Computed values

an N vacancy near the interface of Si3N4 on the polar faces of Al0.25Ga0.75N, 5.5 Å into the amorphous Si3N4 from interface 1, the metal face, (0001), of Al0.25Ga0.75N against Si3N4, at a site bonded to 3 Si
functional: r²SCAN
remark: one site in one model; the defect moves or rebonds away from this site; the same calculation in HSE06 missed its lab check
effective correlation energy U (charge 0): -1.13 eV

gallium on the arsenic site near the interface of Al₂O₃ on cation-terminated In₀.₅Ga₀.₅As(001), 0.7 Å into the In0.5Ga0.5As from interface 2, the lower cation-terminated (001) face of In0.5Ga0.5As against Al2O3, at a site bonded to 2 Ga + 2 In, Fermi level at the VBM of In0.5Ga0.5As, against α-Ga and grey As
functional: r²SCAN
remark: one site in one model; includes a wider rearrangement of the stack; the defect moves or rebonds away from this site; not converged with the cell's size; not checked against measurements
formation energy (charge +2): 0.75 eV
formation energy (charge +1): 1.11 eV